| compound | space group | system | method | result | experiment |
|---|---|---|---|---|---|
| spinel MgIn2O4 | Fd-3m | neutral O vacancy, 28-atom cell | r2SCAN+D4 | calculated widest gap in the density of states around EF 1.387 eV; calculated electronic gap between occupied and empty levels 1.387 eV | - |
| HfGe2SiO8 | P2/m, No. 10 | - | DFT (PBEsol) | volume 10 Å3/atom | - |
| YScInN3 | I4mm, No. 107 | (110) surface, 4.7 Å film | DFT (PBEsol) | ionization energy 3.7 eV | - |
| In2B2AlSb5 | C222_1, No. 20 | - | DFT (PBEsol) | heat of formation 0.3 eV atom⁻¹ | - |
| ZnTe | F-43m, No. 216 | (110) surface, 8.7 Å film | DFT (PBE) | calculated min. direct gap 1.739 eV | bulk ZnTe (F-43m): band gap 2.26 eV (bulk) |
| HfTiGe2 | Amm2 | - | DFT (PBEsol) | volume 17 Å3/atom | - |
| cubic GaP | - | (110) surface, 3.8 Å film | RPBE | surface energy σ 0.5 J m⁻² | surface energy 1.9 J/m² (zinc-blende, (110) face) |
| CoNi4Al2Si3 | Amm2 | Ag substituting for Ni (next to 2 Al, 6 Ni and 6 Si), 12.5% Ag | DFT (r2SCAN) | lattice constant a 2.778 angstrom; lattice constant b 4.078 angstrom; lattice parameter c 20.43 angstrom; average distance from the dopant site to its 14 nearest neighbors 2.676 angstrom; ΔV_atom/V_atom 5.035 % | - |